## Sr5Au2Zn (space group I4/mcm)
DFT (r2SCAN) results
highest zero-field quadrupole resonance frequency of the Zn nuclei: 0.357 MHz

## I-43d Bi4Ge3O12(110) on R-3 ZnTiO3(10-14)
r2SCAN+rVV10 results
W_sep: 0.97 J m⁻²
interface dipole: -0.53 eV

## MgInVO4 (magnesium indium vanadium oxide) (space group C2/m)
r2SCAN+SOC results
MCA energy: 0.049 meV per magnetic atom

## tetragonal NbAs(001) on a trigonal Ag2BaS2(10-11) substrate
r2SCAN+rVV10 results
remark: this method failed a lab check: work of separation
W_sep: 0.55 J m⁻²

## N57.14Si42.86 glass, N vacancy
hybrid DFT (HSE06) results
remark: this method failed its lab check in oxides; a learned potential made the glass
standard deviation of the (+1/0) trap level above EV among sites: 0.37 eV
standard deviation of the (0/-1) trap level above EV among sites: 0.58 eV
standard deviation of the (+1/-1) trap level above EV among sites: 0.45 eV

## NaGdPo2 (space group R-3m)
r2SCAN+SOC results
μ_orb of Gd (spins ∥ [0.50 1 0.60]): 0.036 μB
μ_orb of Po (spins ∥ [0.50 1 0.60]): 0.003 μB
m_orb(Gd) for M ∥ a: 0.031 μB
m_orb(Po) for M ∥ a: 0.002 μB

## Mg6CdZnO8 (magnesium cadmium zinc oxide) (space group P4/mmm)
r2SCAN+SOC results
Seebeck coefficient at zero doping and T = 900 K: -331 μV K⁻¹

## Ba2ZnV2O8 (barium zinc vanadium oxide) (space group P2_1/c), r2SCAN-optimized structure
G0W0 from r2SCAN results
computed Eg^dir: 5.73 eV

## Cu2HgSnSeS3 (space group Cm)
GW (G0W0 from HSE06) results
computed bandgap: 0.76 eV

## Bi2Ge3Te6 (space group R3m)
HSE06+SOC results
intrinsic Seebeck coefficient along the a axis at 600 K: -13 μV K⁻¹
intrinsic Seebeck coefficient along the a axis at 900 K: -16 μV K⁻¹
intrinsic Seebeck coefficient along the c axis at 300 K: -77 μV K⁻¹
intrinsic Seebeck coefficient along the c axis at 600 K: -64 μV K⁻¹
intrinsic Seebeck coefficient along the c axis at 900 K: -54 μV K⁻¹

## Rb2IrCl2F4 (space group C2/m), 193Ir Mössbauer spectrum
DFT (r2SCAN) results
electric quadrupole splitting at the iridium nucleus: -6.41 mm/s
electric field gradient Vzz at Ir: -41.5 ×10²¹ V/m²
ηQ(Ir): 0.11

## B6C (space group R-3m), positive charge carriers (holes)
HSE06+SOC results
thermopower at 900 K for a doping level of 1e+18 cm⁻³: 0 μV K⁻¹
thermopower at 900 K for a doping level of 1e+19 cm⁻³: 8 μV K⁻¹
thermopower at 900 K for a doping level of 1e+20 cm⁻³: 89 μV K⁻¹
thermopower at 900 K for a doping level of 1e+21 cm⁻³: 185 μV K⁻¹

## Ti-Ir-Pt compound Ti2IrPt (space group P4/mmm)
DFT (r2SCAN) results
electric field gradient Vzz at Ir: 5.00 ×10²¹ V/m²
ηQ(Ir): 0.00

## BaZrS3 (barium zirconium sulfide) (space group Cc)
r2SCAN+rVV10 shifted to the HSE06 gap results
α_direct at λ = 589 nm: 20 per μm

## orthorhombic Bi2S3(100)/perovskite PrScO3(100) junction
r2SCAN+rVV10 with HSE06 band edges results
remark: 4f levels left out
Ec(Bi2S3) - Ec(PrScO3): -3.18 eV

## cubic PbTe(110)/tetragonal SmSF(001) junction
r2SCAN+rVV10 with HSE06 band edges results
remark: 4f levels left out; this method missed its lab check
Ec(PbTe) - Ec(SmSF): 0.29 eV

## BaAl(BO3)F2 (space group P-62c), vanadium replacing Al
r2SCAN with HSE06 band edges results
(+2/+1) CTL above the VBM: 1.99 eV
(+2/+1) CTL below the CBM: 6.32 eV
(+1/0) CTL above the VBM: 3.52 eV
donor ionization energy (+1/0): 4.79 eV
acceptor ionization energy (0/-1): 5.79 eV
(0/-1) CTL below the CBM: 2.52 eV

## Na3BiNp2Se6 (space group C2/m)
r2SCAN+rVV10 results
Bader volume averaged over Na sites: 9.7 Å³
Bader volume averaged over Bi sites: 23.4 Å³
Bader volume averaged over Np sites: 22.1 Å³
Bader volume averaged over Se sites: 37.2 Å³

## rhombohedral LaAlO3 (space group R-3c), Mg–Ca complex (Mg(Al)–Ca(La))
hybrid DFT (HSE06) results
remark: a level of Ca_La–Mg_Al may be missing; shallow levels aren't counted
lowest stable charge state q_min: -2 e

## Fe-Rh-Ir-Pt compound FeRh4IrPt2 (space group P2/m), 193Ir Mössbauer effect
DFT (r2SCAN) results
electric quadrupole splitting at the iridium nucleus: 1.16 mm/s
electric field gradient Vzz at Ir: 7.50 ×10²¹ V/m²
ηQ(Ir): 0.11

## Mn-Ni-Pd-Pt compound MnNi2PdPt (space group P2_1/m)
r2SCAN+SOC results
magnetic anisotropy energy density: 1.20 MJ/m³
MCA energy: 0.17 meV per magnetic atom
magnetocrystalline anisotropy field μ₀H_A: 2.8 T
hardness parameter κ: 1.14
upper limit of the energy product: 233 kJ/m³

## MgCdO2 (magnesium cadmium oxide) (space group Cm), Pr replacing Cd, 2a site at x = 0.51, y = 0, z = 0.51, growth conditions giving the lowest defect formation energy
r2SCAN with HSE06 band edges results
remark: further charges may be stable
formation energy with the Fermi level at midgap: -0.43 eV

## Rb3Ge2H4 (space group C2/c)
r2SCAN+rVV10 results
formation energy from the elements: -0.15 eV per atom

## PtIn5 (space group I4/mcm)
DFT (r2SCAN) results
electric field gradient Vzz at Pt: 2.97 ×10²¹ V/m²
ηQ(Pt): 0.00

## Sr3Fe(CN)3 (space group P-3)
DFT (r2SCAN) results
number of electrons in occupied 3d states per Fe atom: 6.9
iron 3d band centre (filled states only, valence band top at zero): -1.95 eV
number of electrons in occupied 2p states per C atom: 2.9
carbon 2p band centre (filled states only, valence band top at zero): -5.31 eV
number of electrons in occupied 2p states per N atom: 4.1
nitrogen 2p band centre (filled states only, valence band top at zero): -4.97 eV

## KErO2 (potassium erbium oxide) (space group R-3m), K self-interstitial, under the most favorable growth conditions for the defect
r2SCAN with HSE06 band edges results
remark: further charges may be stable
formation energy with the Fermi level at midgap: 2.44 eV

## Li-Ce-Cd compound LiCeCd6 (space group P4/mmm)
DFT (r2SCAN) results
number of electrons in occupied 5d states per Ce atom: 3.3
centroid of the occupied Ce 5d PDOS (EF = 0): -1.66 eV
number of electrons in occupied 4f states per Ce atom: 1.1
centroid of the occupied Ce 4f PDOS (EF = 0): -0.50 eV
number of electrons in occupied 4d states per Cd atom: 10
centroid of the occupied Cd 4d PDOS (EF = 0): -9.11 eV

## Nb2O2(Se2O5)(SeO3)2 (space group Pc), Ta replacing Nb, 2a site at x = 0.35, y = 0.49, z = 0.89, growth conditions giving the lowest defect formation energy
r2SCAN with HSE06 band edges results
defect formation energy at the valence band maximum (q = 0): 0.19 eV

## CdZn4O5 (cadmium zinc oxide) (space group I-4m2), Zn self-interstitial, under the most favorable growth conditions for the defect
r2SCAN with HSE06 band edges results
remark: further charges may be stable
defect formation energy at the valence band maximum (q = +2): -1.66 eV
defect formation energy at the valence band maximum (q = +1): 0.14 eV

## Ba2Pt3AuSn4 (space group P-4m2)
DFT (r2SCAN) results
size of the Au NMR quadrupolar coupling CQ: 74.1 MHz
highest zero-field quadrupole resonance frequency of the Au nuclei: 37.0 MHz

## Ag3MnBr2Cl6 (space group P-1)
r2SCAN+U+rVV10 results
E above hull: 42 meV/atom
total density of states (TDOS) at EF: 0.35 per eV per atom
γ_bare: 9.8 mJ/(mol K²)
theoretical density: 4.39 g/cm3

## VRhSb (vanadium rhodium antimonide) (space group F-43m)
r2SCAN+SOC results
Sb orbital moment for magnetization along the c axis: 0.004 μB
m_orb(Sb) for M ∥ a: 0.002 μB